DFT results

[DFT (r2SCAN)] t-HfO₂, magnesium substitutional on hafnium (MgHf): displacement of the Mg atom from the lattice site (charge 0) = 0.18 Å